We ran PET-OMat-S (machine-learned potential) on Ti4AlSiC2 (space group P-6m2) (remark: without LO-TO splitting) and found that its highest Γ-point phonon frequency is 636 1/cm.